Task: estimate the transition-state theory on r²SCAN+rVV10 result for the etch step (*O)Si(CH3)3 + HF(g) → *OH + SiF(CH3)3(g) (HF breaking the last Si-O back bond) on α-cristobalite SiO2(101) with 2.4 OSiMe3 and 2.4 OH per nm² (1.63 nm² cell) (remark: this method missed its lab check on barriers).
Answer: log10 of the reaction rate per free site (s⁻¹) from the gas at 1 Torr and 25 °C -10.5, log10 of the reaction rate per free site (s⁻¹) from the gas at 1 Torr and 250 °C -5.1, log10 of the reaction rate per free site (s⁻¹) from the gas at 1 Torr and 600 °C -2.1, log10 of the kinetic constant in s⁻¹ for the adsorbed molecule passing over the barrier at 25 °C -9.9, log10 of the kinetic constant in s⁻¹ for the adsorbed molecule passing over the barrier at 250 °C -0.2 and log10 of the kinetic constant in s⁻¹ for the adsorbed molecule passing over the barrier at 600 °C 4.9